## orthorhombic MnSb (Cmcm)
GGA-PBEsol results
density ρ: 8.000 g/cm3
⟨dNN⟩: 2.653 Å
a: 3.917 Å
b: 6.984 Å
length of lattice vector c: 5.363 Å
average distance from the Mn site to its 8 nearest neighbors: 2.664 Å
expt.: MnSb (hexagonal, P63/mmc): density = 6.9 g/cm³ (298 K)

## cubic Ba2ZrTiO6 (Fm-3m), uniaxially strained by -0.5% along [110]
rev-vdW-DF2 results
average electron effective mass: 0.58 m₀

## ZrTaGe2 (Pmmm)
PET-OMAD-S (machine-learned potential) results
ΔHf: -0.38 eV/atom

## rhombohedral Co3NiSi8 (R-3m), (0001) biaxial strain, ε = +2%
PW91 results
electronic density of states near the Fermi level (within about 0.4 eV): 0.300 states/eV per atom

## trigonal Te
GGA-PBEsol results
a: 4.314 Å
length of lattice vector c: 5.961 Å
density ρ: 6.616 g/cm3
⟨dNN⟩: 2.912 Å
expt.: a = 4.45, c = 5.95 Å (hexagonal, helical chains, 295 K), density = 6.24 g/cm³ (hexagonal (trigonal symmetry), 298 K)

## tetragonal ordered MgTe0.5S0.5 (P4/mmm)
TPSS results
mean atomic volume: 22.4 Å³ per atom

## tetragonal CSi7 (P-4m2)
GGA-PBE results
mean atomic volume: 17.6 Å³ per atom

## trigonal Cd2AsCl (P3m1), (0001) biaxial strain, ε = -2.4%
GGA-PBE results
remark: without LO-TO splitting
ω_max(Γ): 228 cm⁻¹

## diamond (C), at 6 gigapascals
DFT-LDA results
average electron effective mass: 0.40 m₀
expt.: C (diamond, Fd-3m) at ambient pressure: electron mass = 0.386 m_e (single crystal, conductivity, time-resolved cyclotron resonance)

## Sr2ScNbO6 (P4/mmm)
rSCAN results
remark: doubtful
average electron effective mass: 0.45 m₀

## hcp Nb (P63/mmc)
LAK results
calculated energy band gap: 0.00 eV
expt.: Nb (phase not stated): band gap = 0 eV (a metal, no gap)

## tetragonal Sr2TiSnO6 (P4/mmm)
r²SCAN results
remark: doubtful
average electron effective mass: 1.89 m₀